ScSb3Se4Te2 [Cm] was studied in r²SCAN+D3(BJ), where its average volume per atom equals 28.9 Å^3/atom.